Computed values

Q: What does HSE06+D3 give for monoclinic copper beryllium gallium telluride CuBe₂GaTe₄ in Pc?
A: The computed smallest direct gap is 1.94 eV, the computed band gap in the presence of spin-orbit coupling is 1.34 eV, the density is 5.83 g/cm^3 and the decomposition energy (negative if stable) is 15 meV atom⁻¹.

Q: What does HSE06 give for Ac2O2S in P-3m1?
A: The computed smallest direct gap is 4.29 eV and the computed band gap in the presence of spin-orbit coupling is 4.05 eV.